First-principles data

HSE06 run on cadmium tetraphosphide (P2_1/c, No. 14) finished: ΔH_f = -0.1 eV per atom
r2SCAN run on germylrubidium (R3m, No. 160) finished: net spin moment = 0.0 μB per atom
r2SCAN run on Os4GeSi3 (R3, No. 146) (remark: without LO-TO splitting) finished: ω_max(Γ) = 472 cm⁻¹
r²SCAN+rVV10 run on Ba2Rh3Au (R-3m, No. 166) finished: largest local moment = 0.36 Bohr magnetons, net magnetization = 0.00 T, modulus of the electron spin polarization P(E_F) = 0.0 %, energy by which FM order is favored over the best competing order = -11.5 meV per magnetic atom
r2SCAN run on ScP3O8F2 (C2, No. 5) (remark: without LO-TO splitting) finished: ω_max(Γ) = 1253 cm⁻¹
optB86b-vdW run on antimony selenobromide (Pnma, No. 62) finished: atomic volume = 29 Å³/atom
r2SCAN run on Ra2DyBiO6 (Fm-3m, No. 225) finished: atomic volume = 16 Å³/atom
HSE06 run on Na2TiO3 (C2/c, No. 15) (remark: without LO-TO splitting) finished: ω_max(Γ) = 691 cm⁻¹
B3LYP run on Li2Mo3S4 (R-3) finished: calculated energy gap = 2.7 eV
r2SCAN run on Na6SnAs (P321, No. 150) finished: transport spin polarization (negative if minority spins dominate) = 0.0 %, minimum plasma frequency over all directions = 0.39 eV, intraband plasma frequency maximised over crystal directions = 2.59 eV, ρλ = 47.2 10⁻¹⁶ Ω m², resistivity–mean free path product along the most favorable axis = 32.0 10⁻¹⁶ Ω m², (ρλ)_max (worst axis) = 954.6 10⁻¹⁶ Ω m²
HSE06 run on KF3 (R-3m, No. 166) finished: atomic volume = 22 Å³/atom
r²SCAN with independent particles and HSE06's gap, where absorption reaches 1 per μm run on TiTa2O7 (Cm, No. 8) (remark: by direct transitions alone, 0.16 eV above the indirect gap) finished: threshold energy hν for an absorption coefficient of 1 per micron = 4.14 eV